Relaxed structures from a DFT study of Si on P's site at the In core of the 30° Shockley partial in InP (F-43m)

They can include metastable forms and reference structures, such as a clean host or a free molecule. Learned potentials proposed many of the starting structures, and made any amorphous part.

The defect in the dipole's cell (In288P287Si, charge -1), relaxed in r2SCAN:
576
Lattice="22.3452 -20.4671 0.9988 21.172 20.4671 -0.9253 0 0 16.707" pbc="T T T"
P 13.011 9.781 -0.4
In 27.548 7.218 -0.256
P 27.512 9.776 -0.257
In 15.434 10.636 -0.274
In 29.907 10.64 -0.34
P 15.467 13.195 -0.252
P 17.895 6.388 -0.228
P 25.141 6.373 -0.196
In 20.314 7.228 -0.193
P 20.284 9.783 -0.207
In 22.697 10.629 -0.203
P 22.7 13.185 -0.162
In 17.888 14.044 -0.171
In 25.104 14.036 -0.197
In 25.219 3.816 -0.137
P 17.976 16.6 -0.072
P 25.133 16.592 -0.112
In 20.392 17.469 -0.052
In 15.86 0.442 0.034
In 22.94 0.412 0.021
P 13.522 -0.481 0.14
In 27.982 -2.98 0.236
In 13.548 -3.036 0.294
P 32.971 -3.735 0.386
In 11.176 -6.569 0.486
In 32.96 -6.31 0.472
P 11.227 -4.053 0.496
P 8.737 -7.284 0.621
In 6.348 -3.005 0.741
In 35.413 -2.936 0.842
P 6.396 -0.442 0.875
In 4.062 0.471 0.996
P 42.97 -0.439 1.104
In 40.572 0.423 1.17
P 4.409 3.006 1.247
P 35.625 -0.397 1.279
In 6.86 3.838 1.306
P 6.923 6.393 1.421
In 35.924 3.885 1.522
P 9.977 -0.638 1.633
P 35.967 6.439 1.561
In 9.362 7.214 1.616
P 11.894 2.921 1.718
P 33.52 3.125 1.689
In 31.145 7.284 1.703
P 31.129 9.832 1.732
In 11.799 10.678 1.664
In 14.305 3.825 1.845
P 14.247 6.379 1.766
P 28.758 6.394 1.83
P 16.656 9.786 1.824
In 26.311 10.627 1.838
In 28.822 3.832 1.891
P 21.524 6.376 1.902
In 16.67 7.23 1.852
In 23.936 7.222 1.892
P 23.903 9.779 1.882
In 19.074 10.634 1.881
P 19.094 13.191 1.92
P 26.306 13.184 1.876
In 21.506 14.045 1.937
P 31.261 -0.452 1.976
P 19.182 2.975 1.952
P 26.423 2.972 1.958
In 21.596 3.821 1.967
P 21.573 16.602 2.032
In 23.98 17.469 2.003
P 24.17 -0.441 2.11
In 12.245 0.411 2.144
In 19.346 0.426 2.132
In 26.573 0.415 2.071
P 16.945 -0.429 2.184
P 19.533 -17.482 2.301
In 21.937 -16.618 2.252
P 22.007 -14.06 2.337
In 24.422 -13.208 2.342
In 21.995 -6.393 2.339
P 21.92 -3.838 2.265
In 17.101 -2.982 2.298
In 24.334 -2.992 2.273
In 33.51 0.654 2.329
In 17.198 -13.195 2.399
P 17.201 -10.639 2.428
P 24.447 -10.649 2.372
In 19.609 -9.794 2.377
In 26.869 -9.801 2.415
P 19.582 -7.238 2.359
P 26.859 -7.244 2.383
In 14.751 -6.406 2.449
P 14.707 -3.849 2.409
P 29.229 -3.833 2.355
In 31.658 -2.953 2.399
In 29.285 -6.389 2.453
In 9.964 -3.102 2.478
P 31.729 -10.681 2.559
In 12.374 -9.822 2.568
P 12.356 -7.27 2.611
P 34.165 -7.218 2.599
In 7.533 -6.437 2.718
In 36.599 -6.396 2.826
P 7.562 -3.885 2.778
In 7.828 0.432 2.804
P 36.661 -3.837 2.921
In 39.105 -3.011 3.018
P 2.979 -0.438 3.104
P 39.372 -0.459 3.239
In 0.588 0.436 3.165
In 36.976 0.368 3.35
P 8.137 2.932 3.377
P 37.098 2.956 3.574
In 10.594 3.73 3.745
P 10.586 6.312 3.728
In 34.771 7.265 3.667
In 32.377 3.98 3.805
P 32.342 6.512 3.796
In 13.003 7.216 3.834
P 13.008 9.786 3.773
In 29.925 10.656 3.832
In 27.553 7.241 3.918
P 27.522 9.797 3.92
In 15.432 10.64 3.902
P 15.457 13.201 3.929
P 15.528 2.966 3.969
P 30.03 2.969 3.963
In 17.954 3.817 4.026
In 25.215 3.823 4.037
P 17.889 6.373 3.951
P 25.149 6.381 3.979
In 20.308 7.222 3.986
P 20.288 9.779 3.969
In 22.701 10.632 3.975
P 22.717 13.192 4.013
In 17.88 14.043 4.011
In 25.125 14.051 3.979
In 30.122 0.384 4.103
P 22.811 2.971 4.063
P 17.948 16.6 4.114
P 25.197 16.614 4.061
In 20.365 17.464 4.127
P 27.728 -0.451 4.196
P 20.578 -0.438 4.207
In 15.661 0.423 4.236
In 22.973 0.419 4.188
P 23.133 -17.473 4.339
In 25.552 -16.609 4.342
In 20.714 -2.99 4.347
In 18.316 -16.631 4.398
P 25.631 -14.053 4.435
In 20.795 -13.209 4.43
P 23.208 -7.242 4.435
In 18.377 -6.396 4.45
P 18.313 -3.842 4.381
P 25.56 -3.844 4.377
In 27.985 -2.995 4.419
P 13.221 -0.437 4.37
P 18.388 -14.066 4.475
In 28.056 -13.203 4.501
P 20.813 -10.649 4.463
P 28.094 -10.643 4.516
In 16 -9.802 4.528
In 23.228 -9.799 4.457
P 15.973 -7.249 4.52
In 25.631 -6.4 4.461
P 32.991 -3.729 4.545
In 13.476 -2.987 4.476
P 13.6 -10.656 4.624
In 30.524 -9.788 4.628
P 30.535 -7.218 4.566
In 11.113 -6.361 4.672
In 32.96 -6.31 4.659
P 11.058 -3.768 4.69
P 8.732 -7.256 4.798
In 6.438 -2.998 4.908
In 35.457 -2.975 5.025
P 6.742 -0.439 4.998
In 4.297 0.43 5.138
In 33.591 0.647 5.129
P 42.884 -0.442 5.293
In 40.49 0.425 5.374
P 4.448 2.984 5.413
P 35.84 -0.473 5.486
In 6.885 3.821 5.463
P 6.935 6.382 5.584
In 35.951 3.889 5.68
P 35.976 6.441 5.742
In 9.367 7.213 5.786
In 11.799 10.68 5.84
P 11.841 2.885 5.925
P 33.563 3.102 5.863
P 14.233 6.354 5.942
In 31.138 7.293 5.902
P 31.126 9.839 5.913
In 14.275 3.793 6.031
In 28.811 3.834 6.027
P 28.753 6.395 5.999
In 16.659 7.217 6.026
P 16.651 9.776 5.996
In 26.308 10.622 6.018
P 19.189 2.975 6.128
P 26.414 2.97 6.129
In 21.602 3.821 6.145
P 21.526 6.376 6.079
In 23.937 7.221 6.067
P 23.902 9.777 6.06
In 19.072 10.627 6.055
P 19.098 13.184 6.09
P 26.299 13.177 6.06
In 21.51 14.044 6.106
P 31.464 -0.381 6.177
P 21.584 16.602 6.19
In 23.989 17.479 6.157
P 16.967 -0.438 6.282
P 24.143 -0.445 6.299
In 19.362 0.425 6.269
In 26.536 0.414 6.271
In 21.921 -16.616 6.431
P 21.919 -3.839 6.447
In 24.333 -2.996 6.45
P 19.513 -17.481 6.477
P 22.001 -14.057 6.514
In 24.415 -13.197 6.52
P 24.448 -10.64 6.548
P 19.58 -7.238 6.543
In 21.993 -6.394 6.521
P 14.707 -3.858 6.536
P 29.258 -3.81 6.528
In 17.1 -2.99 6.456
In 17.205 -13.192 6.576
P 17.202 -10.636 6.613
In 19.61 -9.794 6.557
In 26.872 -9.792 6.597
P 26.869 -7.233 6.561
In 14.757 -6.414 6.606
In 29.298 -6.372 6.639
In 31.69 -2.909 6.571
In 12.103 0.403 6.565
P 31.731 -10.682 6.735
In 12.373 -9.827 6.704
P 12.358 -7.277 6.7
P 34.161 -7.217 6.779
In 7.527 -6.451 6.907
In 9.928 -3.101 6.919
In 36.595 -6.4 7.019
P 7.53 -3.904 7
P 36.647 -3.844 7.133
In 39.084 -2.997 7.209
P 3.009 -0.426 7.19
In 7.684 0.448 7.231
In 0.611 0.437 7.279
P 39.31 -0.443 7.464
In 36.911 0.444 7.614
P 8.092 2.966 7.58
P 9.934 -0.629 7.744
P 37.098 3.004 7.764
In 34.759 7.278 7.842
In 10.562 3.747 7.941
P 10.576 6.322 7.906
P 13.012 9.777 7.94
In 32.366 3.896 7.958
P 32.351 6.454 7.962
In 13 7.212 8.007
In 29.907 10.64 8.014
P 15.555 2.974 8.143
P 29.993 3.011 8.123
P 17.894 6.388 8.127
In 27.548 7.218 8.098
P 20.284 9.783 8.148
P 27.511 9.776 8.098
In 15.434 10.634 8.077
P 15.469 13.192 8.106
In 30.174 0.462 8.208
P 22.81 2.966 8.244
In 17.968 3.837 8.198
In 25.219 3.816 8.218
P 25.141 6.373 8.158
In 20.313 7.228 8.162
In 22.696 10.629 8.152
P 22.699 13.186 8.193
In 17.89 14.043 8.181
In 25.104 14.037 8.157
P 25.133 16.592 8.241
P 27.779 -0.435 8.337
P 17.984 16.599 8.268
In 20.398 17.469 8.294
P 20.533 -0.433 8.393
In 15.86 0.442 8.388
In 22.94 0.412 8.377
P 23.14 -17.474 8.502
In 25.561 -16.612 8.5
P 25.568 -3.837 8.547
In 20.701 -2.986 8.524
P 13.522 -0.481 8.494
In 18.326 -16.623 8.584
P 25.633 -14.056 8.6
In 20.798 -13.206 8.611
P 20.818 -10.647 8.64
In 23.232 -9.797 8.636
P 23.215 -7.24 8.611
In 18.363 -6.391 8.629
In 25.636 -6.393 8.638
P 18.292 -3.834 8.56
In 13.548 -3.036 8.649
In 27.994 -2.983 8.59
P 18.392 -14.06 8.654
In 28.062 -13.216 8.668
P 28.094 -10.653 8.691
In 15.984 -9.797 8.706
P 15.954 -7.239 8.701
P 30.533 -7.223 8.747
P 32.966 -3.732 8.707
P 13.573 -10.63 8.801
In 30.523 -9.792 8.807
In 11.176 -6.569 8.84
In 32.958 -6.308 8.848
P 11.226 -4.053 8.85
P 8.736 -7.284 8.976
In 6.348 -3.005 9.094
In 35.41 -2.94 9.221
P 6.396 -0.442 9.228
In 4.061 0.47 9.349
P 42.967 -0.439 9.454
In 40.567 0.422 9.524
P 35.617 -0.4 9.643
P 4.408 3.004 9.6
In 6.859 3.835 9.659
P 6.922 6.389 9.774
In 35.922 3.881 9.874
P 35.967 6.436 9.913
P 9.977 -0.638 9.987
P 33.521 3.116 10.047
In 9.36 7.21 9.969
In 11.802 10.668 10.009
P 11.893 2.921 10.071
P 14.245 6.38 10.117
In 31.146 7.282 10.058
P 31.129 9.831 10.085
In 14.303 3.826 10.198
In 28.826 3.825 10.242
P 28.76 6.388 10.18
In 16.668 7.232 10.205
In 23.936 7.222 10.247
P 16.652 9.787 10.179
P 23.903 9.779 10.237
In 19.071 10.636 10.235
In 26.31 10.626 10.193
P 26.305 13.183 10.23
P 31.247 -0.447 10.312
P 19.183 2.975 10.307
P 26.426 2.967 10.309
In 21.597 3.821 10.322
P 21.524 6.376 10.257
P 19.091 13.193 10.275
In 21.503 14.046 10.29
In 26.581 0.41 10.424
P 21.571 16.603 10.384
In 23.978 17.469 10.356
P 16.945 -0.428 10.538
P 24.175 -0.442 10.461
In 12.245 0.411 10.498
In 19.347 0.426 10.487
In 21.935 -16.619 10.605
P 21.926 -3.837 10.615
In 24.343 -2.995 10.622
P 19.531 -17.483 10.653
P 22.006 -14.061 10.69
In 24.421 -13.209 10.695
P 24.445 -10.651 10.725
In 19.609 -9.795 10.73
P 19.583 -7.238 10.712
P 26.859 -7.245 10.736
In 21.996 -6.393 10.692
P 29.234 -3.828 10.691
In 17.101 -2.982 10.653
In 33.496 0.642 10.699
In 17.197 -13.196 10.753
P 17.201 -10.639 10.781
In 26.867 -9.801 10.771
In 14.752 -6.406 10.803
In 29.287 -6.382 10.821
P 14.707 -3.848 10.763
In 9.963 -3.102 10.833
In 31.678 -2.941 10.777
P 31.729 -10.688 10.915
In 12.374 -9.822 10.922
P 34.167 -7.245 10.95
P 12.356 -7.27 10.964
In 7.532 -6.437 11.072
P 7.561 -3.884 11.132
In 36.588 -6.388 11.179
In 7.827 0.431 11.158
P 36.686 -3.834 11.278
In 39.114 -3.014 11.36
P 2.978 -0.438 11.457
In 0.586 0.434 11.517
P 39.374 -0.461 11.592
In 36.979 0.373 11.711
P 8.136 2.93 11.731
P 37.101 2.962 11.924
In 34.772 7.264 12.02
In 10.593 3.729 12.098
P 10.585 6.309 12.081
P 32.343 6.51 12.149
P 13.006 9.783 12.126
In 32.378 3.977 12.16
In 13.002 7.216 12.188
In 29.925 10.656 12.186
P 15.526 2.969 12.323
P 30.03 2.968 12.316
P 17.887 6.375 12.305
P 25.15 6.378 12.332
In 20.307 7.224 12.34
In 27.555 7.236 12.27
P 20.285 9.781 12.323
P 27.523 9.794 12.272
In 15.426 10.645 12.256
In 22.699 10.633 12.329
P 15.451 13.204 12.282
In 25.123 14.051 12.333
P 22.814 2.969 12.417
In 17.954 3.819 12.38
In 25.22 3.82 12.39
P 22.715 13.193 12.367
In 17.873 14.046 12.364
P 25.193 16.614 12.416
P 27.733 -0.455 12.548
In 22.978 0.417 12.541
In 30.131 0.382 12.458
P 17.949 16.603 12.467
In 20.364 17.463 12.481
P 20.581 -0.438 12.56
In 15.661 0.425 12.59
P 23.13 -17.475 12.691
In 25.549 -16.613 12.696
P 18.316 -3.841 12.734
P 25.563 -3.845 12.728
In 20.72 -2.99 12.699
P 13.221 -0.436 12.723
In 18.317 -16.629 12.75
P 18.389 -14.064 12.828
P 25.626 -14.058 12.788
In 20.796 -13.209 12.784
P 20.813 -10.648 12.816
In 23.228 -9.799 12.81
P 23.208 -7.242 12.788
In 18.378 -6.396 12.803
In 25.631 -6.4 12.814
In 13.476 -2.987 12.83
In 27.995 -3.002 12.765
In 28.05 -13.211 12.854
P 28.085 -10.655 12.869
In 16 -9.801 12.881
P 15.974 -7.249 12.873
P 30.538 -7.24 12.917
Si 32.997 -3.71 12.887
P 13.601 -10.657 12.977
In 30.512 -9.795 12.981
In 11.114 -6.361 13.026
In 32.961 -6.276 13.004
P 11.058 -3.768 13.044
P 8.732 -7.257 13.151
In 6.435 -2.998 13.262
In 35.427 -2.965 13.381
P 6.741 -0.439 13.352
In 4.295 0.429 13.491
In 33.595 0.627 13.503
P 42.886 -0.443 13.647
In 40.492 0.424 13.726
P 35.864 -0.458 13.849
P 4.447 2.983 13.766
In 6.884 3.819 13.817
P 6.934 6.379 13.937
In 35.95 3.888 14.032
P 35.976 6.441 14.096
In 9.365 7.211 14.139
P 33.564 3.095 14.215
In 11.801 10.675 14.2
P 11.841 2.886 14.279
P 14.231 6.358 14.299
In 31.139 7.294 14.255
P 16.648 9.779 14.35
P 31.127 9.839 14.267
In 14.274 3.796 14.386
In 28.815 3.83 14.383
P 21.526 6.375 14.432
P 28.754 6.393 14.353
In 16.657 7.22 14.38
In 23.938 7.22 14.419
P 23.902 9.776 14.413
In 19.068 10.629 14.409
In 26.309 10.621 14.369
P 19.094 13.187 14.444
P 26.298 13.176 14.413
P 31.45 -0.37 14.548
P 19.19 2.975 14.48
P 26.417 2.968 14.483
In 21.603 3.82 14.496
In 21.506 14.045 14.461
P 21.578 16.603 14.548
In 23.984 17.478 14.513
P 16.968 -0.438 14.634
In 19.363 0.425 14.621
In 26.543 0.41 14.622
P 24.148 -0.446 14.654
P 19.513 -17.481 14.83
In 21.92 -16.616 14.784
P 21.922 -3.839 14.801
In 17.101 -2.99 14.808
In 24.339 -2.997 14.802
P 22 -14.058 14.867
In 17.205 -13.192 14.929
In 24.413 -13.198 14.873
P 24.445 -10.642 14.902
In 19.611 -9.793 14.911
In 26.87 -9.792 14.947
P 19.581 -7.237 14.897
P 26.868 -7.235 14.913
In 21.994 -6.394 14.874
P 14.709 -3.858 14.889
P 29.235 -3.806 14.897
In 31.68 -2.92 14.9
In 12.103 0.404 14.919
P 17.202 -10.636 14.966
In 14.757 -6.413 14.96
In 29.3 -6.367 14.973
P 31.731 -10.687 15.086
In 12.374 -9.827 15.057
P 12.359 -7.277 15.053
P 34.162 -7.236 15.127
In 7.526 -6.452 15.26
In 9.927 -3.101 15.272
In 36.582 -6.39 15.369
P 7.529 -3.904 15.353
P 36.664 -3.834 15.478
P 3.009 -0.426 15.545
In 39.088 -2.995 15.568
In 0.611 0.436 15.633
In 7.683 0.448 15.585
P 39.319 -0.44 15.821
P 8.092 2.966 15.934
In 36.926 0.462 15.96
P 9.933 -0.628 16.097
P 37.103 3.018 16.12
In 34.76 7.278 16.195
In 10.562 3.748 16.296
In 32.366 3.898 16.303
P 10.576 6.323 16.261
P 32.352 6.456 16.316
In 13 7.215 16.367
P 15.556 2.974 16.496
P 29.992 3.016 16.488
In 30.173 0.465 16.566
P 22.81 2.966 16.597
In 17.969 3.837 16.55
P 20.533 -0.433 16.746
P 27.779 -0.431 16.7
P 23.14 -17.474 16.856
In 18.331 -16.618 16.938
In 25.561 -16.612 16.853
P 18.293 -3.834 16.913
P 25.56 -3.837 16.911
In 20.701 -2.986 16.876
P 18.394 -14.056 17.008
P 25.633 -14.055 16.953
In 20.8 -13.204 16.964
In 28.062 -13.216 17.02
P 28.094 -10.653 17.042
P 20.819 -10.646 16.994
In 23.232 -9.796 16.989
P 23.215 -7.24 16.966
In 18.363 -6.391 16.982
In 25.636 -6.393 16.987
In 15.984 -9.796 17.059
P 15.954 -7.238 17.055
P 30.533 -7.221 17.091
P 13.574 -10.629 17.155
In 30.523 -9.79 17.152
